[r2SCAN] Sr2NiPd4Sn3 [P-4m2]: density of states at the Fermi energy including spin-orbit interaction = 0.55 per eV per atom
[r2SCAN] CrRhAs2 [#26]: N_3d(EF) of Cr in states/(eV·Cr atom) = 0.53, N_4d(EF) of Rh in states/(eV·Rh atom) = 0.45, N_4s(EF) of As in states/(eV·As atom) = 0.038, N_4p(EF) of As in states/(eV·As atom) = 0.20
[r2SCAN] LuAu4 [#87]: ε2^inter(3 eV) = 11, ε2^inter(5 eV) = 7.1
[r²SCAN+rVV10] SnBi [#69]: real permittivity ε′ at 633 nm = -22, ε2 at 633 nm = 17
[r2SCAN] Sr2Pd5Ag5 [Pmmm]: ε2^inter(0.5 eV) = 15, ε2^inter(0.75 eV) = 21, ε2^inter(1 eV) = 22, ε2^inter(1.25 eV) = 22, ε2^inter(1.5 eV) = 27, ε2^inter(2 eV) = 17
[r²SCAN+rVV10] Fe3GeTe2 [#194]: spectral position of the reflectivity minimum = 610 nm, R_min at the reflectivity dip = 48 %
[r2SCAN] SrBe2(PO4)2 [P21/c]: effective electron mass at 15° to the ab-plane normal = 0.51 m_0, electron m* (∥ b) = 0.54 m_0, electron effective mass in a direction tilted 15 degrees from the a axis = 0.55 m_0
[r2SCAN] LaFeGa6 [#123]: number of electrons in occupied 5d states per La atom = 2.1, occupied La 5d band center relative to the Fermi level = -2.72 eV, number of electrons in occupied 4f states per La atom = 0.2, occupied La 4f band center relative to the Fermi level = -1.41 eV, number of electrons in occupied 3d states per Fe atom = 6.8, occupied Fe 3d band center relative to the Fermi level = -2.56 eV
[r2SCAN] SrAg2GeF8 [#10]: bulk modulus K = 46 GPa
[HSE06] ZnMnO3 [#62]: theoretical direct gap Eg^dir = 3.09 eV
[r2SCAN] Pd6PtZn5 [Immm]: ε2^inter(3 eV) = 10, ε2^inter(5 eV) = 5.4
[r²SCAN+rVV10 shifted to the HSE06 gap] C10H12Cl2N2 [#14]: index of refraction at 589 nm almost perpendicular to the ab-plane = 1.84, refractive index n along [010] at λ = 589 nm = 1.90, 589 nm refractive index along an indicatrix axis inclined at 6° to a = 1.98
[r2SCAN] BiScO3 [#12]: electron effective mass in a direction tilted 23 degrees from the c axis = 0.62 m_0, electron m* (∥ b) = 1.1 m_0, electron effective mass at 2° from [101] = 2.0 m_0
[r2SCAN] La2RhPd3Ga4 [#115]: N_5d(EF) of La in states/(eV·La atom) = 0.90, N_4f(EF) of La in states/(eV·La atom) = 0.11, N_4d(EF) of Rh in states/(eV·Rh atom) = 0.61, N_4d(EF) of Pd in states/(eV·Pd atom) = 0.25, N_4s(EF) of Ga in states/(eV·Ga atom) = 0.051, N_4p(EF) of Ga in states/(eV·Ga atom) = 0.63
[r2SCAN] Zn2In3Ga4 [P-1]: V/N = 21 Å³/atom
[r²SCAN+rVV10] Nb2WSe6 [#12]: number of electrons in occupied 4d states per Nb atom = 4.1, number of electrons in occupied 5d states per W atom = 5.0, occupied W 5d band center relative to the Fermi level = -2.90 eV, number of electrons in occupied 4p states per Se atom = 4.3, occupied Se 4p band center relative to the Fermi level = -3.26 eV
[r²SCAN+rVV10] La4GeTe3 [I4/mmm]: average Bader volume of La = 24.6 Å³, average Bader volume of Ge = 39.9 Å³, average Bader volume of Te = 42.1 Å³
[r2SCAN] Y2SiS [#141]: shear modulus μ = 54.6 GPa, E-modulus = 133 GPa, Poisson's ratio = 0.22, mass density = 4.24 g/cm³, bulk modulus = 78.6 GPa, universal anisotropy index A^U = 0.58
[r²SCAN+rVV10 shifted to the HSE06 gap] SrLaAsSe [#160]: theoretical absorption threshold measured from the band-gap energy = 0.35 eV, photon energy hν at the 10 per micron onset of direct absorption = 2.01 eV, 589 nm absorption coefficient due to k-conserving transitions = 13 per μm, ideal solar cell efficiency η (thickness L = 0.5 μm, direct absorption) = 21.3 %
[r2SCAN] Pt7Sb [#225]: number of electrons in occupied 5d states per Pt atom = 9.0, occupied Pt 5d band center relative to the Fermi level = -3.38 eV, number of electrons in occupied 5s states per Sb atom = 1.7, occupied Sb 5s band center relative to the Fermi level = -10.33 eV, number of electrons in occupied 5p states per Sb atom = 2.9, occupied Sb 5p band center relative to the Fermi level = -6.25 eV
[r2SCAN] NaGeTcO5 [C2/c]: theoretical energy gap = 0.0 eV
[r2SCAN] Bi2Ir2O7 [Fd-3m]: ⟨q_Bader⟩(Bi) = 2.00 e, ⟨q_Bader⟩(Ir) = 1.77 e, ⟨q_Bader⟩(O) = -1.07 e
[r²SCAN+rVV10] BaMg2Sb2 [P-3m1]: ratio of bulk modulus to shear modulus = 1.46, vl = 4.20 km/s, speed of sound (transverse waves) = 2.51 km/s, vm = 2.78 km/s, characteristic Debye temperature Θ = 260 K, κ_min = 0.51 W/m·K
[r²SCAN shifted to the HSE06 gap] KYbP2O7 [P21/c]: photon energy hν at the 1 per micron onset of direct absorption = 5.03 eV, theoretical absorption threshold measured from the band-gap energy = 0.04 eV, photon energy hν at the 10 per micron onset of direct absorption = 11.32 eV, 589 nm absorption coefficient due to k-conserving transitions = 0.00 per μm, ideal solar cell efficiency η (thickness L = 0.5 μm, direct absorption) = 0.0 %